DFT results

Formula; Symmetry; Case; Theory; Result
Cd3GaSb3; No. 20; -; r²SCAN+rVV10; V/N 29.1 Å^3/atom
AgAsF6; No. 148; -; r2SCAN; "density 4.40 g/cc; formation energy with respect to competing phases -117 meV atom⁻¹; atomisation energy per atom 3.46 eV/atom"
Li2TiO3; No. 12; ion: Li, by: vacancy; the learned potential PET-MAD (on structures that it relaxed and DFT didn't); "Li vacancy migration barrier from a machine-learned potential 0.59 eV; activation energy for lithium migration in all three dimensions by the vacancy mechanism, from a machine-learned interatomic potential 0.98 eV"
Fe2RhP; No. 82; -; r2SCAN; "maximum on-site magnetic moment 2.91 Bohr magnetons; saturation magnetisation μ_0M_s 1.32 T; abs((N_↑ − N_↓)/(N_↑ + N_↓)) at E_F 48 %; magnetic energy difference ΔE = E_other − E_FM (lowest-energy other order) 17.3 meV per magnetic atom"